Calculated properties

Crystal, System, Functional, Remark, Result
hydroxylated α-Al2O3(0001) with 15.3 bridging OH per nm², "reaction O-H* + O-Ga(OH)2* → (O)2Ga(OH)* + H2O (condensation; following O-H* + GaMe3 → O-GaMe2* + CH4 and then O-GaMe2* + H2O → O-GaMe(OH)* + CH4 and then O-GaMe(OH)* + H2O → O-Ga(OH)2* + CH4; the grafted Ga is bonded to one O and one OH of the surface), 1.37 nm² cell", HSE06-D3(BJ)//r2SCAN+rVV10, -, slab LUMO energy relative to vacuum after the reaction step (any gaseous product removed) -1.04 eV
H-covered Ge(111) with one adatom bound to each topmost Ge, "etch step (*Ge)2Ge(OH)2 + H2O(g) + H2O(g) → (*Ge)Ge(OH)3 + *GeH + H2O(g) (H2O breaking the Ge-Ge back bond, with a second H2O as the proton's relay; once the site has reacted with 1 H2O), 1.25 nm² cell", HSE06-D3(BJ)//r2SCAN+rVV10, "its k-points omit Γ, so the gap may be too wide", lowest unoccupied energy level of the slab relative to vacuum after the reaction step and removal of any gaseous product -3.12 eV